Simulation summary

r²SCANh run on K3GaP2O8 (space group C2/m) finished: calculated energy band gap = 6.09 eV
LDA run on ScTaP2 (space group R-3m, #166) finished: mean density of states in a window of roughly ±0.2 eV centred on E_F = 0.356 states/eV per atom, mean Fermi velocity ⟨v_F⟩ = 5.376 10⁵ m/s
PET-OMAD-S (machine-learned potential) run on ZrZn (space group P4/mmm) finished: formation energy from the elements = -0.30 eV per atom
r2SCAN run on Zr3TaC2N2 (space group R-3m, #166), +1.5% biaxial strain parallel to (0001) (remark: without LO-TO splitting) finished: highest Γ-point phonon frequency = 639 cm-1
PBEsol run on Au2HgSiS3Se (space group Cm) (remark: doubtful: it relaxed to a cell whose proportions differ from the given one's by over 8%) finished: average electron effective mass = 0.28 m0
r2SCAN run on SrPbP (space group P4/nmm, #129) finished: mean density of states in a window of roughly ±0.2 eV centred on E_F = 0.257 states/eV per atom, G_H = 23.14 GPa, VRH Young's modulus = 58.61 GPa, elastic stiffness constant C11 = 69.17 GPa, elastic stiffness constant C12 = 44.34 GPa, elastic stiffness constant C13 = 14.65 GPa
PET-OMAD-S+D3(BJ) (machine-learned potential) run on CsMg2Zn2As3 (space group Pmmm) (remark: without LO-TO splitting) finished: highest Γ-point phonon frequency = 308 cm-1
vdW-DF3-opt2 run on ordered Ge0.75Si0.25 (space group Pmma, #51), -3% biaxial strain parallel to (010) finished: energy difference ΔE with respect to the unstrained lattice = 21.16 meV atom⁻¹, direction-averaged in-plane stress σ_ip (positive for tension) = -4.969 GPa
HSEsol run on B3AlAsSb3 (space group R3m, #160), constrained to the B3AlPSb3 lattice finished: calculated energy band gap = 0.00 eV
HSE06 run on Ge3Si5 (space group I-42m) finished: lowest zone-center optical phonon frequency (negative if imaginary) = 116.2 cm-1
HSE06 run on TiIrCu (space group Cmcm), at 2.5 GPa finished: mean atomic volume = 13.8 Å3/atom
AM05 run on KIrTe2 (space group P-3m1, #164) finished: calculated energy band gap = 0.82 eV
r2SCAN run on GeSbO2I (space group I4mm) finished: formation energy from the elements = -1.03 eV per atom
PET-OMat-S (machine-learned potential) run on Pb7SnS8 (space group Fm-3m, #225) finished: lowest zone-center optical phonon frequency (negative if imaginary) = -58.68 cm-1
r2SCAN run on scandium sesquitelluride (Sc2Te3) (space group C2/c, #15), pressure: 2 GPa (remark: without LO-TO splitting) finished: highest Γ-point phonon frequency = 266 cm-1
PBEsol run on Pb2Ge2S3Se (space group R-3m) finished: mean atomic volume = 22.9 Å3/atom
PBEsol run on MoRuNiAl (space group F-43m, #216), constrained to the TiRuNiAl lattice finished: net magnetization = 0.24 Bohr magnetons per atom
PBEsol run on carbon (C) (space group Fd-3m, #227), ε_[111] = +2.4%, uniaxial (remark: without LO-TO splitting) finished: highest Γ-point phonon frequency = 1304 cm-1 [observed: unstrained C (diamond, Fd-3m): highest zone-centre phonon 1332 cm⁻¹ (single crystal, Raman)]
PBEsol run on RuPdNi2Si2 (space group P4mm, #99) finished: ρ(300 K) = 47.6 uOhm cm
r²SCAN0 run on Ga3BP4 (space group P-4m2, #115) finished: calculated energy band gap = 2.19 eV
SCAN+rVV10 run on RbLi2BiBr6 (space group R-3, #148) finished: formation energy from the elements = -1.56 eV per atom
PET-MAD-S 1.6 (machine-learned potential) run on Ca2LaGaN (space group P4/mmm, #123) finished: G_H = 36.88 GPa, VRH Young's modulus = 91.95 GPa, elastic stiffness constant C11 = 99.44 GPa, elastic stiffness constant C12 = 36.28 GPa, elastic stiffness constant C13 = 37.50 GPa, elastic stiffness constant C33 = 126.5 GPa
PBEsol run on CdTlAs3O6 (space group R3, #146) (remark: without LO-TO splitting) finished: highest Γ-point phonon frequency = 781 cm-1
r²SCAN+rVV10+SOC run on ordered Mg0.75Zn0.25Se0.25Te0.75 (space group Cm, #8) finished: calculated energy band gap = 1.92 eV